DFT results

formula  space group  functional  remark  result
Sc₅Co  #12  r²SCAN  -  largest atomic magnetic moment 1.28 μ_B; saturation magnetisation μ_0M_s 0.08 T; abs((N_↑ − N_↓)/(N_↑ + N_↓)) at EF 34 %; energy gain of the FM state over the most stable alternative spin configuration 8 meV per magnetic atom
Ti6ZnSn  P-6m2  r²SCAN  -  largest atomic magnetic moment 0.39 μ_B; saturation magnetisation μ_0M_s 0.01 T; abs((N_↑ − N_↓)/(N_↑ + N_↓)) at EF 4 %
Cd₃MnS₄  #215  HSE  -  largest atomic magnetic moment 4.35 μ_B; saturation magnetisation μ_0M_s 0.00 T; energy gain of the FM state over the most stable alternative spin configuration -4 meV per magnetic atom
MnFe  #51  r²SCAN  -  largest atomic magnetic moment 3.62 μ_B; saturation magnetisation μ_0M_s 0.00 T; abs((N_↑ − N_↓)/(N_↑ + N_↓)) at EF 0.00 %
Fe₂Co₃Al  #164  GGA-PBEsol  -  largest atomic magnetic moment 2.73 μ_B; saturation magnetisation μ_0M_s 1.68 T; abs((N_↑ − N_↓)/(N_↑ + N_↓)) at EF 4 %; energy gain of the FM state over the most stable alternative spin configuration 90 meV per magnetic atom
NbNiRh2  R-3m  r²SCAN  the magnetic order is undecided  largest atomic magnetic moment 0.40 μ_B; saturation magnetisation μ_0M_s 0.10 T; abs((N_↑ − N_↓)/(N_↑ + N_↓)) at EF 14 %; energy gain of the FM state over the most stable alternative spin configuration 1 meV per magnetic atom
ScMoO₂  #15  r2SCAN+U  -  largest atomic magnetic moment 2.13 μ_B; saturation magnetisation μ_0M_s 0.00 T; energy gain of the FM state over the most stable alternative spin configuration -567 meV per magnetic atom
Sr₂FeN₂  #2  r²SCAN  the magnetic order is undecided  largest atomic magnetic moment 2.62 μ_B; saturation magnetisation μ_0M_s 0.05 T; energy gain of the FM state over the most stable alternative spin configuration -193.8 meV per magnetic atom
K2FeO4  Pnma  r2SCANh  -  largest atomic magnetic moment 1.36 μ_B; saturation magnetisation μ_0M_s 0.00 T; energy gain of the FM state over the most stable alternative spin configuration -1 meV per magnetic atom
Ni₃Zn  #139  r²SCAN  -  largest atomic magnetic moment 0.73 μ_B; saturation magnetisation μ_0M_s 0.41 T; abs((N_↑ − N_↓)/(N_↑ + N_↓)) at EF 61 %; energy gain of the FM state over the most stable alternative spin configuration 34 meV per magnetic atom
CrPuO₃  #62  r2SCAN+U  the magnetic order is undecided  largest atomic magnetic moment 4.42 μ_B; saturation magnetisation μ_0M_s 1.02 T; energy gain of the FM state over the most stable alternative spin configuration -46 meV per magnetic atom
ScCo3Al2  P-3m1  r²SCAN  -  largest atomic magnetic moment 0.76 μ_B; saturation magnetisation μ_0M_s 0.00 T; abs((N_↑ − N_↓)/(N_↑ + N_↓)) at EF 0.00 %; energy gain of the FM state over the most stable alternative spin configuration -11 meV per magnetic atom